Computed values

Zr2TiS5Se (Cm) was studied in r2SCAN (remark: doubtful), where its effective mass of electrons equals 0.73 m_0.
GaGeP (P3m1, #156) was studied in LDA, where its effective mass of electrons equals 0.16 m_0.
MgBe₃S₂Se₂ (R3m, #160) was studied in HSE06, where its effective mass of electrons equals 0.38 m_0.
Within r2SCAN, W₂BiAgO₈ (P-1, #2) is found to have an effective mass of electrons of 1.05 m_0.
LaCsSe₂ (P-3m1, #164) was studied in MS0, where its effective mass of electrons equals 0.66 m_0.
Within PBEsol, Mg4TeS3 (P-43m) is found to have an effective mass of electrons of 0.29 m_0.
Within GAM, Al₃InSc₂N₆ (P-3m1, #164) is found to have an effective mass of electrons of 0.46 m_0.
In₃BAl₂Sb₆ (Pmm2, #25) was studied in HISS, where its effective mass of electrons equals 0.12 m_0.
Within PBEsol, Cd₃MgS₂Se₂ (Pm, #6) is found to have an effective mass of electrons of 0.12 m_0.
Within LDA, Te3Se5O18 (R3) is found to have an effective mass of electrons of 3.78 m_0.
Within PBEsol, MgZnSi2Sb2P2 (C2) is found to have an effective mass of electrons of 0.17 m_0.
Within PBEsol, GaAlIn₂S₂Te₂ (Pm, #6) (remark: doubtful) is found to have an effective mass of electrons of 0.20 m_0.